Calculated properties

Task: estimate the HISS+SOC result for the (100) surface of AuTlS2 (P4/mbm) (14.8 Å film).
Answer: computed min. direct gap 1.762 eV

Q: What does DFT-r2SCAN give for Cd₃STe₂ (P3m1)?
A: The computed min. direct gap is 0.585 eV.